Computed values

* neutral complex [Cu(C₆H₄NO₂)(H₂O)] in water, T-shaped, singlet, ligand bound by 1 carboxyl O and 1 ring N; ligand, in any protonation state: picolinate: B3LYP-D4/C-PCM with 12 explicit outer waters average distance from copper to the nitrogen donor in the ligand's ring 1.938 Å, mean copper–carboxyl oxygen bond length 2.276 Å, mean Cu–O(water) bond distance 1.933 Å, count of donated hydrogen bonds to outer-sphere water 2, number of H-bonds accepted from outer-shell waters 4